First-principles data

HfTiZr2S8 [C222] by AM05 -> theoretical band gap Eg 0.00 eV
AgCu3O2 [R-3m] by SevenNet-l3i5 (machine-learned potential) (remark: doubtful: it relaxed to a cell whose proportions differ from the given one's by over 8%) -> minimum optical phonon frequency ω_min at the Γ point (imaginary modes negative) 35.82 cm^-1
orthorhombic cesium lead bromide, uniaxially strained by +2% along [100], zero transverse strain by HSEsol -> theoretical band gap Eg 3.67 eV
Ge2SbGaS5 [P3m1] by rev-vdW-DF2 -> atomic volume 20.7 Å³/atom
magnesium zirconate (MgZrO3) [P4mm] by MACE-MPA-0 (machine-learned potential) -> formation energy from the elements -2.91 eV per atom
B3PAsSb [P3m1] by PET-OMAD-S (machine-learned potential) -> formation energy from the elements 0.06 eV per atom
α-tin monoselenide, +1.5% uniaxial deformation along [100] by GW (G₀W₀@PBE) (remark: doubtful: the k-points may have missed a band edge, or a crossing of bands) -> theoretical band gap Eg 0.74 eV [experiment: unstrained SnSe (Pnma): band gap = 0.9 eV (indirect)]
TiMoN2 [P-6m2], P-6m2 order with 12% unlike pairs by r²SCAN -> DOS within ~0.4 eV of EF 0.416 states/eV per atom
sulfur (S) [P3221] by PBE+D3(BJ) -> minimum optical phonon frequency ω_min at the Γ point (imaginary modes negative) 126.6 cm^-1, mean clamped-ion dielectric constant 5.973, directionally averaged long-wavelength refractive index 2.444, refractive index difference ne − no 0.840 [experiment: S (Fddd): refractive index = 2 (optical frequencies); S (rhombic, Fddd): size of the birefringence = 0.29 (at 589 nm)]
palladium thiophosphate (Pd3P2S8) [P-3m1], (0001) plane strained biaxially by -0.5% by PBE+D3(BJ) -> lattice parameter a 6.756 Å, unit-cell edge length c 7.285 Å, density 3.678 g/cm3, mean nearest-neighbour distance 2.111 Å, minimum first-shell distance around P 1.915 Å, longest P–X distance (X = first-shell neighbor) 2.125 Å [experiment: unstrained Pd3P2S8 (trigonal, P-3m1): a = 6.836, c = 7.239 Å (single crystal)]
WMoO6 [P21], (001) plane strained biaxially by +2% by SevenNet-0 (machine-learned potential) -> strain energy per atom 7.175 meV/atom, average in-plane stress (σxx + σyy)/2 (tensile > 0) 3.970 GPa
hcp rhodium metal [P63/mmc] by GFN1-xTB (tight binding) (remark: without LO-TO splitting) -> highest Γ-point phonon frequency 180 cm^-1
AlB2 [P6/mmm] by LDA -> atomic volume 8.2 Å³/atom
MoTiSe4, two-dimensional structure by revPBE -> DOS within ~0.2 eV of EF 0.572 states/eV per atom
B1 calcium telluride, -1% uniaxial deformation along [001] by r²SCAN -> strain energy per atom 0.958 meV/atom, uniaxial tensile stress (negative in compression) -0.921 GPa
cubic diamond (carbon), biaxially strained by +2% in the (001) plane, cell otherwise fixed by PBE+D3(BJ) (remark: without LO-TO splitting) -> highest Γ-point phonon frequency 1265 cm^-1 [experiment: unstrained C (diamond, Fd-3m): highest zone-centre phonon = 1332 cm⁻¹ (single crystal, T2g, Raman)]
Sr2CdFeO4 [I4/mmm] by BLYP -> net magnetization 0.37 Bohr magnetons per atom
h-boron nitride, uniaxially strained by -2.4% along [11-20], zero transverse strain by rev-vdW-DF2 -> effective mass of electrons 0.53 mₑ
Pt4GeSi3 [Pm], (001) plane strained biaxially by +1% by PBE -> longest Pt–X distance (X = first-shell neighbor) 3.068 Å, lattice strain perpendicular to the (001) planes -0.959 %
Cu2CdHfO4 [P4mm] by PBE+U -> DOS within ~0.2 eV of EF 0.195 states/eV per atom
InGaAsSb [Ima2] by r²SCAN -> total-energy difference E − E(ordered Pmm2) 1.736 meV/atom
BaSr2Nb3O9 [P4/mmm] by MACE-MPA-0 (machine-learned potential) -> atomic volume 13.8 Å³/atom
3R-silver indium oxide, (0001) plane strained biaxially by -0.5% by PBEsol -> lattice strain perpendicular to the (0001) planes 0.286 %
magnesium titanate (MgTiO3) [C2/m], (001) plane strained biaxially by +1.5% by HSE06 -> theoretical band gap Eg 4.51 eV [experiment: unstrained MgTiO3 (geikielite, R-3): band gap = 3.7 eV]
WMoS4 [P-6m2], biaxially strained by +3% in the (0001) plane, cell otherwise fixed by LDA -> strain energy per atom 27.21 meV/atom, average in-plane stress (σxx + σyy)/2 (tensile > 0) 8.340 GPa
Cr2SbTe [P-6m2] by LDA -> DOS within ~0.2 eV of EF 0.632 states/eV per atom, mean Fermi speed 3.311 10⁵ m/s, spin polarization around the Fermi energy 33.99 %, highest spin moment of any atom 3.157 μB
gallium phosphide (GaP) [F-43m], using the InP cell parameters by HSE06 -> theoretical band gap Eg 0.55 eV [experiment: unstrained GaP (zincblende, F-43m): band gap = 2.27 eV (300 K)]
PbCo2ZrO6 [P4/mmm], using the BaCo2ZrO6 cell parameters by PBE (remark: doubtful) -> DOS within ~0.2 eV of EF 0.514 states/eV per atom, spin polarization around the Fermi energy -27.89 %, highest spin moment of any atom 0.172 μB
zinc tetraphosphide (ZnP4) [P41212], +2.4% uniaxial deformation along [100] by PBEsol -> unit-cell edge length c 14.33 Å, density 3.505 g/cm3, mean nearest-neighbour distance 2.249 Å, minimum first-shell distance around Zn 2.502 Å, longest Zn–X distance (X = first-shell neighbor) 2.781 Å, strain averaged over the two transverse directions -0.643 % [experiment: unstrained ZnP4 (P41212): a = 5.015, c = 14.54 Å]
In2Al2PAs3 [R3m] by LDA -> effective mass of electrons 0.06 mₑ
HfTiN2 [P4/mmm], -1% biaxial strain in the (001) plane by PW91 -> DOS within ~0.2 eV of EF 0.397 states/eV per atom, mean Fermi speed 7.407 10⁵ m/s
Pb3Ti2SnO9 [Pm], -2% biaxial strain in the (001) plane by PBEsol -> hole conductivity effective mass (directional harmonic mean) 0.517 mₑ, strain energy per atom 8.844 meV/atom, average in-plane stress (σxx + σyy)/2 (tensile > 0) -5.403 GPa